Calculated properties

With r2SCAN+D3(BJ), we obtain for Zr3PtSe8 [P-3m1] (at 6 GPa) a lowest Γ-point phonon frequency excluding acoustic modes (imaginary reported as negative) of 30.00 cm^-1. Calculations on Sc2OSeF2 [R-3m] with HSE06 yield a lowest Γ-point phonon frequency excluding acoustic modes (imaginary reported as negative) of 83.14 cm^-1. Calculations on GaB₂P₃ [P3m1] (+0.8% biaxial strain parallel to (0001)) with PBEsol yield a lowest Γ-point phonon frequency excluding acoustic modes (imaginary reported as negative) of 103.5 cm^-1. With PBEsol, we obtain for BaPd2P2 [I4/mmm] a lowest Γ-point phonon frequency excluding acoustic modes (imaginary reported as negative) of 69.52 cm^-1, a phonon-limited basal-plane resistivity at 300 K of 57.75 μΩ cm, a phonon resistivity ρ_ph parallel to c at T = 300 K of 108.3 μΩ cm, an electron-phonon coupling parameter of 1.283 and an electron mean free path λ (300 K) of 2.174 nm. With PBEsol, we obtain for Nb2RuNiSn2 [I-42d] a lowest Γ-point phonon frequency excluding acoustic modes (imaginary reported as negative) of 96.05 cm^-1. With r²SCAN, we obtain for ordered YHf₀.₅Ti₁.₅Ir₂ [C222] (+1.6% [100] uniaxial strain) a lowest Γ-point phonon frequency excluding acoustic modes (imaginary reported as negative) of 63.66 cm^-1. With PBEsol, we obtain for ScAl₂B₆ [P6/mmm] a lowest Γ-point phonon frequency excluding acoustic modes (imaginary reported as negative) of 237.2 cm^-1, a phonon-limited basal-plane resistivity at 300 K of 19.94 μΩ cm, a phonon resistivity ρ_ph parallel to c at T = 300 K of 5.279 μΩ cm, an electron-phonon coupling parameter of 0.381 and an electron mean free path λ (300 K) of 13.93 nm. Calculations on ordered GaP₀.₂₅As₀.₅Sb₀.₂₅ [I4̄] (-2% [110] uniaxial strain) with HSE06 yield a lowest Γ-point phonon frequency excluding acoustic modes (imaginary reported as negative) of 78.30 cm^-1. With HSE06, we obtain for CaLa₂Cd₃ [P4/mmm] (lattice fixed to that of CaLa₂Zn₃) a lowest Γ-point phonon frequency excluding acoustic modes (imaginary reported as negative) of 68.72 cm^-1. With SevenNet-0 (machine-learned potential), we obtain for Mg₂YRu₂ [I4/mmm] a lowest Γ-point phonon frequency excluding acoustic modes (imaginary reported as negative) of 96.23 cm^-1. With CHGNet 0.3.0+D3(BJ) (machine-learned potential), we obtain for Sc3VO4Br4 [Fmm2] (at 3 GPa) a lowest Γ-point phonon frequency excluding acoustic modes (imaginary reported as negative) of 20.25 cm^-1. With PBEsol, we obtain for Sc4HfTiIn6 [I4/mmm] (+1.5% biaxial strain in the (001) plane) a lowest Γ-point phonon frequency excluding acoustic modes (imaginary reported as negative) of 68.13 cm^-1. With PBEsol, we obtain for ordered BaS₀.₅Te₀.₅ [P4/mmm] a lowest Γ-point phonon frequency excluding acoustic modes (imaginary reported as negative) of 41.34 cm^-1. With HSE06, we obtain for A15 V3Au [Pm-3n] (-1.2% biaxial strain in the (001) plane) a lowest Γ-point phonon frequency excluding acoustic modes (imaginary reported as negative) of 97.39 cm^-1. Calculations on ScZrIr₂ [P4/mmm] with HSE06 yield a lowest Γ-point phonon frequency excluding acoustic modes (imaginary reported as negative) of 76.39 cm^-1. With PBEsol, we obtain for CsLiCdTe₂ [I4̄m2] a lowest Γ-point phonon frequency excluding acoustic modes (imaginary reported as negative) of 48.27 cm^-1, an ε_∞ (isotropic average) of 6.173, a direction-averaged lattice contribution to the thermal conductivity at 300 K of 0.945 W m⁻¹ K⁻¹, an in-plane (⊥ c) lattice thermal conductivity at 300 K of 1.106 W m⁻¹ K⁻¹, a lattice contribution to the c-axis thermal conductivity at 300 K of 0.622 W m⁻¹ K⁻¹ and a directionally averaged lattice thermal conductivity at 300 K without isotope scattering of 0.956 W m⁻¹ K⁻¹. With r²SCAN, we obtain for LuAlB₂O₆ [R3̄] a lowest Γ-point phonon frequency excluding acoustic modes (imaginary reported as negative) of 138.1 cm^-1, a direction-averaged lattice contribution to the thermal conductivity at 300 K of 12.96 W m⁻¹ K⁻¹, an in-plane (⊥ c) lattice thermal conductivity at 300 K of 13.53 W m⁻¹ K⁻¹, a lattice contribution to the c-axis thermal conductivity at 300 K of 11.82 W m⁻¹ K⁻¹ and a directionally averaged lattice thermal conductivity at 300 K without isotope scattering of 13.05 W m⁻¹ K⁻¹. With HSE06, we obtain for CaPt₃Si [I4mm] a lowest Γ-point phonon frequency excluding acoustic modes (imaginary reported as negative) of 96.75 cm^-1. Calculations on Zr₂HgN [Cmcm] with r²SCAN yield a lowest Γ-point phonon frequency excluding acoustic modes (imaginary reported as negative) of 49.54 cm^-1. With r2SCAN+D3(BJ), we obtain for tetradymite-type Bi₂Te₂Se [R3̄m] (uniaxially strained by +3% along [11̄00], zero transverse strain) a lowest Γ-point phonon frequency excluding acoustic modes (imaginary reported as negative) of 34.19 cm^-1. Calculations on Ca₂Cu₂Sn [Cmmm] (lattice fixed to that of Y₂Cu₂Sn) with r²SCAN yield a lowest Γ-point phonon frequency excluding acoustic modes (imaginary reported as negative) of 91.69 cm^-1. Calculations on PbGe₃ [R3̄m] with r²SCAN yield a lowest Γ-point phonon frequency excluding acoustic modes (imaginary reported as negative) of 26.95 cm^-1. With r²SCAN, we obtain for GeSi7C8 [R3m] a lowest Γ-point phonon frequency excluding acoustic modes (imaginary reported as negative) of 99.97 cm^-1, a direction-averaged lattice contribution to the thermal conductivity at 300 K of 223.4 W m⁻¹ K⁻¹, an in-plane (⊥ c) lattice thermal conductivity at 300 K of 279.0 W m⁻¹ K⁻¹, a lattice contribution to the c-axis thermal conductivity at 300 K of 112.2 W m⁻¹ K⁻¹ and a directionally averaged lattice thermal conductivity at 300 K without isotope scattering of 276.8 W m⁻¹ K⁻¹. With r²SCAN, we obtain for Al3P2As [P-4m2] (at 1 GPa) a lowest Γ-point phonon frequency excluding acoustic modes (imaginary reported as negative) of 81.26 cm^-1, a direction-averaged lattice contribution to the thermal conductivity at 300 K of 49.97 W m⁻¹ K⁻¹, an in-plane (⊥ c) lattice thermal conductivity at 300 K of 59.39 W m⁻¹ K⁻¹, a lattice contribution to the c-axis thermal conductivity at 300 K of 31.12 W m⁻¹ K⁻¹ and a directionally averaged lattice thermal conductivity at 300 K without isotope scattering of 49.97 W m⁻¹ K⁻¹.